O-exchanged, initially bare TiN(100) (8.4 N nm⁻² replaced), removal of one surface atom as NO(g), surface area of 0.71 nm² per cell by rev-vdW-DF2//r2SCAN+rVV10 (remark: not checked against measurements; an upper bound) -> lowest removal energy found among the sites, with any ligands supplied by the surface 9.46 eV
H/Ge(100), coverage 3.1 H nm⁻², adsorbed on the clean p(2×2) buckled-dimer reconstruction, removal of one surface atom as GeH(g), surface area of 1.28 nm² per cell by r2SCAN+rVV10 (remark: not checked against measurements; an upper bound) -> lowest removal energy found among the sites, with any ligands supplied by the surface 5.37 eV
Si(100) 2×1 with each dimer OH-capped on one atom and H-capped on the other, the OH-capped atoms all on the same side of the row, and 1.7 F per nm² substituted for OH, removal of one surface atom as SiF(g), surface area of 1.18 nm² per cell by RPBE//r2SCAN+rVV10 (remark: not checked against measurements; an upper bound) -> lowest removal energy found among the sites, with any ligands supplied by the surface 5.25 eV
initially unpassivated molybdenum (100) surface with fluorine adsorbed to an areal density of 5.1 atoms/nm², removal of one surface atom as Mo(g), surface area of 0.79 nm² per cell by RPBE//r2SCAN+rVV10 (remark: not checked against measurements; an upper bound; r2SCAN+rVV10's magnetism here may be an artefact) -> lowest removal energy found among the sites, with any ligands supplied by the surface 5.62 eV
initially bare amorphous InGaZnO4, after replacing 6.0 O per nm² by 2 Cl each, removal of one surface atom as GaCl3(g), 1.16 nm² cell by r2SCAN+rVV10 (remark: not checked against measurements; a rebuilt layer, which a real surface needn't reach; an upper bound; one patch of a glass that a learned potential made) -> lowest removal energy found among the sites, with any ligands supplied by the surface 0.57 eV
initially bare InP(110) surface at HBr coverage of 2.0 nm⁻², removal of one surface atom as InBr(g), surface area of 1.47 nm² per cell by RPBE//r2SCAN+rVV10 (remark: not checked against measurements; an upper bound) -> lowest removal energy found among the sites, with any ligands supplied by the surface 1.59 eV
Si0.5Ge0.5(100)-(2×1):H surface (one H on each dimer atom) with 6.5 O per nm² then adsorbed, removal of one surface atom as SiO(g), surface area of 1.23 nm² per cell by rev-vdW-DF2//r2SCAN+rVV10 (remark: not checked against measurements; a rebuilt layer, which a real surface needn't reach; an upper bound; one random arrangement of the alloy) -> lowest removal energy found among the sites, with any ligands supplied by the surface 3.60 eV
initially bare wurtzite ZnO(10-10), after replacing 0.7 O per nm² by 2 F each, removal of one surface atom as ZnF2(g), 1.34 nm² cell by HSE06//r2SCAN+rVV10 (remark: not checked against measurements; an upper bound) -> lowest removal energy found among the sites, with any ligands supplied by the surface 3.68 eV
initially unpassivated aluminum (110) surface with hydrogen adsorbed to an areal density of 6.7 atoms/nm², removal of one surface atom as AlH(g), surface area of 0.90 nm² per cell by RPBE//r2SCAN+rVV10 (remark: not checked against measurements; a rebuilt layer, which a real surface needn't reach; an upper bound) -> lowest removal energy found among the sites, with any ligands supplied by the surface 2.91 eV
initially bare Cu(100), after adsorbing 15.8 Cl per nm², removal of one surface atom as CuCl2(g), 1.01 nm² cell by RPBE//r2SCAN+rVV10 (remark: not checked against measurements; a rebuilt layer, which a real surface needn't reach; an upper bound) -> lowest removal energy found among the sites, with any ligands supplied by the surface 0.68 eV
AlN(10-10), with one NH2 on each top Al and one H on each top N, after adsorbing 2.2 HF per nm², removal of one surface atom as NH3(g), 0.93 nm² cell by r2SCAN+rVV10 (remark: not checked against measurements; an upper bound) -> lowest removal energy found among the sites, with any ligands supplied by the surface 2.79 eV
hydroxylated bixbyite In2O3(111), with 3.4 bridging OH per nm², after replacing 2.3 OH per nm² by F, removal of one surface atom as InF3(g), 1.78 nm² cell by rev-vdW-DF2//r2SCAN+rVV10 (remark: not checked against measurements; an upper bound) -> lowest removal energy found among the sites, with any ligands supplied by the surface 7.89 eV